Calculated properties

According to MACE-MPA-0 (machine-learned potential), InGaSeTe in Cm (remark: without LO-TO splitting) has an ω_max(Γ) of 134 cm⁻¹. According to PBE, AgCo2 in No. 164 (remark: without LO-TO splitting) has an ω_max(Γ) of 278 cm⁻¹. According to PET-OMAD-S (machine-learned potential), ScRh6C2Te2 in No. 6 (remark: without LO-TO splitting) has an ω_max(Γ) of 742 cm⁻¹. At the PBEsol level, Ga2BiAlO6 in No. 8 (remark: without LO-TO splitting) shows an ω_max(Γ) of 698 cm⁻¹. According to PBE, a sheet of molybdenum ditelluride (remark: without LO-TO splitting) has an ω_max(Γ) of 285 cm⁻¹. At the LDA level, orthorhombic germanium monosulfide in No. 62 (remark: without LO-TO splitting) shows an ω_max(Γ) of 305 cm⁻¹. According to MACE-MPA-0 (machine-learned potential), AuAlSe2 in No. 156 (remark: without LO-TO splitting) has an ω_max(Γ) of 375 cm⁻¹. According to SevenNet-0 (machine-learned potential), Pb2SbVO6 in No. 25 (remark: without LO-TO splitting) has an ω_max(Γ) of 582 cm⁻¹. At the PBE level, osmium monosilicide in No. 198 (cell parameters taken from FeSi) (remark: without LO-TO splitting) shows an ω_max(Γ) of 585 cm⁻¹. According to PBEsol, BaPbHf2O6 in No. 123 (remark: without LO-TO splitting) has an ω_max(Γ) of 756 cm⁻¹. At the PBE level, SnSi3 in No. 156 (remark: without LO-TO splitting) shows an ω_max(Γ) of 450 cm⁻¹. According to PET-OMat-S (machine-learned potential), RuCoPtSi6 in No. 44 (remark: doubtful: it relaxed to a cell whose proportions differ from the given one's by over 8%; without LO-TO splitting) has an ω_max(Γ) of 429 cm⁻¹. At the MACE-MPA-0+D3(BJ) (machine-learned potential) level, InGaAl2Se6 in No. 146 (remark: without LO-TO splitting) shows an ω_max(Γ) of 277 cm⁻¹. According to rigid-ion Morse (force field), CaZnO2 in No. 141 (remark: without LO-TO splitting) has an ω_max(Γ) of 608 cm⁻¹. According to PBE, InGaAlSb3 in No. 156 (+0.5% biaxial strain parallel to (0001)) (remark: without LO-TO splitting) has an ω_max(Γ) of 301 cm⁻¹. At the PBEsol level, lutetium niobate in No. 115 (remark: without LO-TO splitting) shows an ω_max(Γ) of 643 cm⁻¹. At the PET-OMat-S (machine-learned potential) level, ZrNbIr2 in No. 38 (remark: without LO-TO splitting) shows an ω_max(Γ) of 198 cm⁻¹. At the PBEsol level, GeSiO4 in Cmmm (-2% uniaxial strain along [100]) (remark: without LO-TO splitting) shows an ω_max(Γ) of 896 cm⁻¹. According to r2SCAN, stannite-type Cu2ZnGeTe4 (+1.5% [001] uniaxial strain) (remark: without LO-TO splitting) has an ω_max(Γ) of 222 cm⁻¹. According to MACE-MPA-0 (machine-learned potential), LaSbRu2O6 in R3 (remark: without LO-TO splitting) has an ω_max(Γ) of 489 cm⁻¹. According to GFN1-xTB (tight binding), Al5PAs4 in No. 160 (remark: without LO-TO splitting) has an ω_max(Γ) of 418 cm⁻¹. At the PBE level, Al2SbAs in No. 156 (remark: without LO-TO splitting) shows an ω_max(Γ) of 345 cm⁻¹. At the PBEsol level, NaCl-type strontium sulfide (+3% [001] uniaxial strain, lateral dimensions fixed) (remark: without LO-TO splitting) shows an ω_max(Γ) of 185 cm⁻¹. Measurements on unstrained SrS (Fm-3m) find a zone-centre TO phonon of 185 cm⁻¹. According to MACE-MPA-0 (machine-learned potential), Ba2Au3Sb3O8 in No. 155 (remark: without LO-TO splitting) has an ω_max(Γ) of 347 cm⁻¹.